Computed values

Task: estimate the r²SCAN result for AuRhTa2 (P4mm).
Answer: electrons per atom (filled shells, Ta 5d) 3.9, band centre from the Fermi level (filled shells, Ta 5d) -2.87 eV, electrons per atom (filled shells, Rh 4d) 8.3, band centre from the Fermi level (filled shells, Rh 4d) -2.91 eV, electrons per atom (filled shells, Au 5d) 9.5 and band centre from the Fermi level (filled shells, Au 5d) -5.74 eV

Q: What does r²SCAN give for C3Ge3Nb2Sc4 (C2/c)?
A: The nearest neighbours (Nb–C) is 2.14 Å, the nearest neighbours (Sc–C) is 2.30 Å and the nearest neighbours (Ge–Ge) is 2.77 Å.

Task: estimate the r²SCAN result for Cr3NiV4 (Pmmm).
Answer: bulk modulus 146 GPa

Q: What does r2SCAN+rVV10 give for C12H15N5O8 (P-1)?
A: The electron density of states mass is 5.4 m_e, the effective density of conduction states at 300 K is 3.1e+20 per cm³, the distance to the next conduction band is 0.02 eV, the hole mass is 9.0 m_e, the hole density of states mass is 7.4 m_e and the effective density of valence states at 300 K is 5.1e+20 per cm³.

Task: estimate the r²SCAN result for Ca3Ir3La2O14 (C2/m).
Answer: largest spin moment within a sphere 0.94 μB

Task: estimate the r²SCAN result for Al3Pt4Zr (R-3m).
Answer: unscreened plasma energy of free electrons 4.62 eV, least unscreened plasma energy over polarisations 3.95 eV, lowest plasmon 20.24 eV, plasmonic quality −ε1/ε2 at 633 nm 0.28, sunlight absorbed by an opaque piece 38 % and daylight through a 10 nm film 27 %

Task: estimate the r²SCAN result for AuF6Zn (P21/c).
Answer: elastic constant (C44) 9.3 GPa, elastic constant (C55) 10.5 GPa, elastic constant (C66) 52.7 GPa, elastic constant (C15) 0.8 GPa, elastic constant (C25) 1.6 GPa and elastic constant (C35) 3.8 GPa

Q: What does r2SCAN shifted to the HSE06 gap give for AsO3Sr (Cm)?
A: The onset of direct absorption at 1 per μm is 4.97 eV, the computed onset above band gap is 0.50 eV, the onset of direct absorption at 10 per μm is 5.10 eV, the direct absorption at 589 nm is 0.00 per μm and the efficiency of an ideal solar cell 0.5 μm thick by direct absorption is 0.0 %.